Computed values

a Si dangling bond (backed by three O) with added F near the interface of SiO2 on Si(110) (model 2), 3.5 Å into the amorphous SiO2 from interface 1 by HSE (remark: one site in one model; the site was built around H, so may be tight; a lower structure may be missing; not checked against measurements) → binding energy Eb referenced to an isolated F atom, positive for a bound state, with the defect charge unchanged at 0 6.61 eV, E_bind (isolated F atom reference, EF = E_VBM(Si), > 0 if bound) 5.90 eV, energy required to remove F as a free atom with EF at the center of the Si bandgap 6.46 eV, energy gained on binding a free fluorine atom when the Fermi level lies at the conduction band minimum of silicon 6.61 eV
Re6/Mo(110), putative global minimum, unreacted with the surface by GGA-PBEsol (remark: the same calculation in r2SCAN+rVV10 missed its lab check) → per-atom dissociation energy of the supported cluster into isolated adatoms 0.47 eV, reaction energy for cluster(N) → cluster(N−1) + isolated adatom, all adsorbed 0.81 eV, ΔE per atom relative to bulk metal 1.02 eV, binding energy per atom relative to free atoms (positive = bound) 7.77 eV, splitting energy into 4-atom + 2-atom adsorbed clusters 1.11 eV, splitting energy into 3-atom + 3-atom adsorbed clusters 1.46 eV
SiO2(101) (α-cristobalite, 4.9 single silanols/nm²), reaction O-GeMe3* + H → O-GeMe2* + CH4 (ligand's removal by a hydrogen atom; following O-H* + GeMe4 → O-GeMe3* + CH4; the grafted Ge is bonded to one O of the surface), slab area 1.63 nm² per cell by r2SCAN+rVV10 → vacuum-aligned highest occupied eigenvalue of the initial slab -7.25 eV, E_LUMO of the slab vs. vacuum (before the step) -1.25 eV, Δμ⊥ per cell (TS minus unreacted surface, positive toward vacuum) 0.11 e Å
adsorbate-free Pt(111) surface, ordered monolayer of the phosphonic acid C4H11O3P (R-PO(OH)2 → RPO3* + H2, R = butyl), 1-molecule cell, 5 molecules/nm² by BEEF-vdW on rev-vdW-DF2 geometries (remark: not checked against measurements) → grafting energy per molecule from the vapour onto the ungrafted surface (favourable when negative) 0.62 eV, substrate work function before coating 5.92 eV
N2H4 adsorbed on Rh(211) precovered with 1.7 hfac per nm², 1.78 nm² cell, hfac: hexafluoroacetylacetonate by optB88-vdW//rev-vdW-DF2 (remark: the same calculation in rev-vdW-DF2 missed its lab check on clean surfaces; the layer rearranges into a higher form than its reference, and a lower one may exist; the layer has a lower arrangement that the search missed; the search may have missed a lower arrangement of the layer) → E_ads (negative if bound) -2.41 eV
CH3OH(a) → CH3O(a) + H(a) on the Ru(0001) surface with a preadsorbed oxygen density of 11.8 atoms/nm², cell cross-section 1.02 nm^2 by optB88-vdW//rev-vdW-DF2 (remark: not checked against measurements) → reaction energy for separately adsorbed reactants and products 0.50 eV
SeH + rearranged NiPr2⁺ + 2e⁻ channel in the electron ionization of gas-phase SeH(NiPr2) by r2SCAN-D4//ωB97X-D3(BJ) (remark: not checked against measurements) → 0 K thermochemical limit for the reaction 6.46 eV
WC in P-6m2, free-standing 0.71 nm thick (0001) film, 5 atomic layers, both faces W-terminated, with 6.8 H atoms/nm² adsorbed in an ordered layer on the top face by r²SCAN → H height above the topmost atom of the film 0.98 angstrom, smallest H adatom–W nearest-neighbour separation 1.96 angstrom
near-interface O vacancy with added NH, for a-Al2O3 on a-SiO2, at a depth of 0.6 Å in amorphous Al2O3 from interface 1 by HSE (remark: one site in one model; shallow levels aren't counted) → stable defect charge at EF − EV = 0, with EV that of a-Al2O3 2 e, charge state of lowest formation energy at the conduction band minimum of amorphous Al2O3 0.00 e
Ga–O bond cleavage in the gallium silicate cluster model Ga(OH)2(H2O)–OSi(OH)3 by aqueous H2O2 with the reagent's O–O bond left intact, explicit solvation by 3 further H2O, 1 mol dm⁻³ etchant, mechanism in which the metal first coordinates the new ligand by LC-ωPBE-D3(BJ)/SMD//B3LYP-D4 (remark: this method missed its lab check; the metal has fewer neighbors than in many solids, so may react far more easily than its film; the metal may hold too few waters; ωB97M-V's barriers on metals are below measured ones; forms with a further bridge, which can be much lower, were left out) → Gibbs free energy barrier at 25 °C (largest rise from the reactants or any preceding minimum) 52.7 kJ mol⁻¹, base-10 logarithm of the per-bond Eyring rate in s⁻¹ at 25 °C and an etchant concentration of 1 mol L⁻¹ 3.6
polar o-phase (Pca21) Hf0.5Zr0.5O2 (011) film with 4 layers of metal ions and vacuum on both sides, polar along c, Hf and Zr ordered in alternate layers, positive face with 3 adsorbed H2O minus 1 H⁺, negative face with 3 adsorbed H2O plus 1 H⁺, all per 37 Å² by HSE06 on r2SCAN+rVV10 geometries (remark: not checked against measurements; the bare film is only metastable; some molecules are loosely bound and turn easily; sensitive to the arrangement of H) → IE shift vs. bare film (from bulk Ev, avg. of both faces) 0.29 eV
4H-SiC in P63mc, B on Si's site next to vanadium (V, which isn't a vacancy) on Si's site, 4H polytype, charge -1, spin 1/2, on the hexagonal site of Si and the quasi-cubic site of Si, about C1 symmetry by PBEsol on HSE06 geometries → total boron spin population 0.02 electrons, total carbon spin population -0.01 electrons, total silicon spin population 0.09 electrons, total vanadium spin population 0.90 electrons